Simulation summary

compound, method, remark, Si-I separation at the saddle point for the dissociating bond [angstrom], magnitude of the TS imaginary frequency with the slab atoms held fixed [cm^-1], transition-state net Bader charge of the adsorbate [e], ZPE correction to the forward barrier [eV]
SiHI3* → SiHI2* + I* on the Si-terminated (10-11) surface of hexagonal MoSi2, rev-vdW-DF2, the saddle is mainly another motion than the bond's breaking; further bonds break past the saddle, 2.49, 153, -0.13, -0.07